* Hf4Ag3AuCu16 in #215, pressure: 4.5 GPa: MACE-MPA-0 (machine-learned potential) volume 13.7 Å³/atom
* AgIn in P4mm, started as P4mm: r2SCAN (remark: doubtful) density of states within about 0.2 eV of the Fermi level 0.376 states/eV per atom